crystal  case  theory  remark  energy change on ligand uptake [eV]
(110) ZnF2  reaction Zn* + NMe3(g) → Zn(NMe3)* at a top Zn atom (originally bonded to 5 F), 1.65 nm² supercell  rev-vdW-DF2//r²SCAN+rVV10  not checked against measurements  -1.51
α-PdCl2 (110)  reaction Pd* + THF(g) → Pd(THF)* at a top Pd atom (originally bonded to 4 Cl), 1.55 nm² supercell  r²SCAN+rVV10  not checked against measurements; a state may be metastable  -0.08
fluorinated alpha-Al2O3(0001), 10.2 F/nm²  reaction Al(SCH3)* + F* + CH3SH(g) → Al(SCH3)2* + HF(g) at a top Al atom (originally bonded to 3 F and 3 O), restructured surface, 1.37 nm² supercell  r²SCAN+rVV10  not checked against measurements; the surface has many rebuilt forms, and lower ones may exist  0.59
F-terminated β-Ga2O3(010) (11.6 F/nm²)  reaction Ga(CF3COO)2* + F* + CF3COOH(g) → Ga(CF3COO)3* + HF(g) at a top Ga atom (originally bonded to 3 F and 2 O), 1.37 nm² supercell  HSE06-D3(BJ)//r²SCAN+rVV10  not checked against measurements; a state may be metastable; the surface is metastable, as it has a lower form  0.41
α-AlF3(01-12) at its sixfold-coordinated site  reaction Al* + F* + H2O(g) → Al(OH)* + HF(g) at a top Al atom (originally bonded to 6 F), 1.92 nm² supercell  rev-vdW-DF2//r²SCAN+rVV10  not checked against measurements  0.04
HfF4(100) with one added HfF4 unit  reaction HfH3* + F* + H2(g) → HfH4* + HF(g) at the added Hf atom (originally bonded to 6 F), 1.52 nm² cell  ωB97M-V//r²SCAN+rVV10  not checked against measurements  1.46
(001) SnF4  reaction Sn* + F* + Hacnac(g) → Sn(acnac)* + HF(g) (acnac = 4-iminopent-2-en-2-olate) at a top Sn atom (originally bonded to 6 F), 1.65 nm² supercell  r²SCAN+rVV10  not checked against measurements  -0.79
GaN (0001) slab carrying 0.75 F per top Ga  reaction Ga* + F* + C2H6(g) → Ga(C2H5)* + HF(g) at a top Ga atom (originally bonded to 3 N and 3 F), 1.40 nm² supercell  r²SCAN+rVV10  not checked against measurements; the polar slab has an unscreened field  0.82
GaF3(01-12) with an extra GaF3 formula unit  reaction Ga* + F* + Zn(C2H5)2(g) → Ga(C2H5)* + ZnF(C2H5)(g) at the added Ga atom (originally bonded to 6 F), 2.01 nm² supercell  HSE06-D3(BJ)//r²SCAN+rVV10  not checked against measurements  -0.79
CoCl2(10-14) with an extra CoCl2 formula unit  reaction Co(acac)* + Cl* + Hacac(g) → Co(acac)2* + HCl(g) at the added Co atom (originally bonded to 4 Cl), 1.49 nm² supercell  HSE06-D3(BJ)//r²SCAN+rVV10  not checked against measurements  0.12
(10-14) MnCl2  reaction MnH* + Cl* + H2(g) → MnH2* + HCl(g) at a top Mn atom (originally bonded to 5 Cl), 1.58 nm² supercell  ωB97M-V//r²SCAN+rVV10  not checked against measurements; a state may be metastable  2.06
β-ZrF4(100) with one added ZrF4 unit  reaction Zr(CF3COO)3* + F* + CF3COOH(g) → Zr(CF3COO)4* + HF(g) at the added Zr atom (originally bonded to 6 F), 1.54 nm² supercell  ωB97M-V//r²SCAN+rVV10  not checked against measurements; a state may be metastable  0.16
bare bixbyite Sc2O3(111)  reaction Sc(OCH3)2* + CH3OH(g) → Sc(OCH3)3* + H* (on O) at a top Sc atom (originally bonded to 5 O), 1.67 nm² cell  HSE06-D3(BJ)//r²SCAN+rVV10  not checked against measurements; a state may be metastable  -1.19
FeCl2(10-14)  reaction FeI* + Cl* + HI(g) → FeI2* + HCl(g) at a top Fe atom (originally bonded to 5 Cl), 1.50 nm² cell  r²SCAN+rVV10  not checked against measurements  -0.05
clean Cr2O3(01-12)  reaction Cr* + CH3COOH(g) → Cr(CH3COO)* + H* (on O) at a top Cr atom (originally bonded to 5 O), 1.32 nm² supercell  HSE06-D3(BJ)//r²SCAN+rVV10  not checked against measurements  -2.64
fluorinated m-HfO2(-111) with 18.3 F/nm²  reaction Hf(HCOO)3* + F* + HCOOH(g) → Hf(HCOO)4* + HF(g) at a top Hf atom (originally bonded to 6 F; already out on the surface, 6.3 Å from its lattice site), restructured surface, 1.31 nm² supercell  rev-vdW-DF2//r²SCAN+rVV10  not checked against measurements; includes a rearrangement of the surface; the last uptake includes an O atom's return to its site; the surface has many rebuilt forms, and lower ones may exist; the surface is metastable, as it has a lower form  -0.31
Co(0001) with a single adatom  reaction Co(hfac)* + Hhfac(g) → Co(hfac)2* + 0.5 H2(g) at the added Co atom (originally bonded to 3 Co), 1.31 nm² supercell  r²SCAN+rVV10  not checked against measurements; a state may be metastable; crowded by its periodic images  -2.72
AlN (0001) slab carrying 0.75 F per top Al  reaction Al* + F* + Si(CH3)3(OCH3)(g) → Al(OCH3)* + SiF(CH3)3(g) at a top Al atom (originally bonded to 3 N and 3 F), 1.33 nm² supercell  r²SCAN+rVV10  not checked against measurements; the polar slab has an unscreened field  -0.75
clean (111) surface of bixbyite Y2O3  reaction YCl3(CH3CN)* + CH3CN(g) → YCl3(CH3CN)2* at a top Y atom (originally bonded to 5 O), 1.94 nm² supercell  r²SCAN+rVV10  not checked against measurements; a state may be metastable  -0.41
non-crystalline HfOF2  reaction Hf(acac)3* + F* + Hacac(g) → Hf(acac)4* + HF(g) at a top Hf atom (originally bonded to 6 F), 1.39 nm² supercell  HSE06-D3(BJ)//r²SCAN+rVV10  not checked against measurements; a state may be metastable; crowded by its periodic images; one site of one small amorphous model  0.77
CuCl(110)  reaction Cu* + Cl* + H2O(g) → Cu(OH)* + HCl(g) at a top Cu atom (originally bonded to 3 Cl), 1.60 nm² cell  HSE06-D3(BJ)//r²SCAN+rVV10  not checked against measurements; the whole slab distorted, so it may not be the real surface  1.24
bare MgO(100)  reaction Mg(dmae)* + Hdmae(g) → Mg(dmae)2* + H* (on O) (dmae = 2-dimethylaminoethoxide) at a top Mg atom (originally bonded to 5 O), 1.41 nm² cell  RPBE//r²SCAN+rVV10  not checked against measurements; a state may be metastable; crowded by its periodic images  0.40
(111) SrF2  reaction Sr(C2H5)* + F* + Zn(C2H5)2(g) → Sr(C2H5)2* + ZnF(C2H5)(g) at a top Sr atom (originally bonded to 7 F), 1.29 nm² supercell  r²SCAN+rVV10  not checked against measurements  1.99
β-Si3N4(0001) with 6.0 F and 6.0 NH per nm²  reaction Si* + F* + Zn(C2H5)2(g) → Si(C2H5)* + ZnF(C2H5)(g) at a top Si atom (originally bonded to 3 N and 1 F), 1.50 nm² cell  ωB97M-V//r²SCAN+rVV10  not checked against measurements  0.38
CrF3(01-12) at its fivefold site  reaction Cr(CH3)* + F* + Al(CH3)3(g) → Cr(CH3)2* + AlF(CH3)2(g) at a top Cr atom (originally bonded to 5 F), 1.27 nm² cell  HSE06-D3(BJ)//r²SCAN+rVV10  not checked against measurements; a state may be metastable  1.07
(110) CoF2  reaction Co(hfac)* + F* + Hhfac(g) → Co(hfac)2* + HF(g) at a top Co atom (originally bonded to 5 F), 1.25 nm² supercell  HSE06-D3(BJ)//r²SCAN+rVV10  not checked against measurements  0.49
δ-ZnCl2(100) surface  reaction Zn(OH)* + Cl* + H2O(g) → Zn(OH)2* + HCl(g) at a top Zn atom (originally bonded to 4 Cl), 1.82 nm² supercell  ωB97M-V//r²SCAN+rVV10  not checked against measurements; a state may be metastable  0.48
(001) CuCl2  reaction Cu* + Cl* + NH3(g) → Cu(NH2)* + HCl(g) at a top Cu atom (originally bonded to 4 Cl), 1.67 nm² supercell  r²SCAN+rVV10  not checked against measurements; a lower magnetic state may exist  0.53
ScF3(100) at its fivefold site  reaction Sc* + F* + CF3COOH(g) → Sc(CF3COO)* + HF(g) at a top Sc atom (originally bonded to 5 F), 1.62 nm² supercell  r²SCAN+rVV10  not checked against measurements; includes a rearrangement of the surface  -0.75
fluorinated rutile SnO2 (110) facet with 9.3 × 10¹⁴ F atoms/cm²  reaction Sn(OCH3)3* + F* + Si(CH3)3(OCH3)(g) → Sn(OCH3)4* + SiF(CH3)3(g) at a top Sn atom (originally bonded to 5 O and 1 F), 1.29 nm² supercell  r²SCAN+rVV10  not checked against measurements; a state may be metastable; sensitive to the slab's thickness  -0.33
fluorinated anatase TiO2(101) (10.3 F nm⁻²)  reaction Ti(NH3)* + NH3(g) → Ti(NH3)2* at a top Ti atom (originally bonded to 4 O and 2 F), 1.16 nm² supercell  RPBE//r²SCAN+rVV10  not checked against measurements; a state may be metastable  -0.31
Cl-terminated (-111) surface of monoclinic HfO2 with 9.2 Cl atoms per nm²  reaction Hf(NH2)* + Cl* + NH3(g) → Hf(NH2)2* + HCl(g) at a top Hf atom (originally bonded to 4 O and 3 Cl), 1.31 nm² supercell  HSE06-D3(BJ)//r²SCAN+rVV10  not checked against measurements; a state may be metastable; includes the strain of a crowded layer; may include a rearrangement of the surface  0.15